First-principles data

monoclinic Hf5C4O (C2/m), P_C (site 1 of 2), 1 in 12 by DFT (r2SCAN) -> lattice parameter a 10.89 Å, b 3.297 Å, lattice constant c 8.099 Å, average of the 6 shortest interatomic distances from the doping site 2.459 Å, relative change in mean atomic volume 2.976 %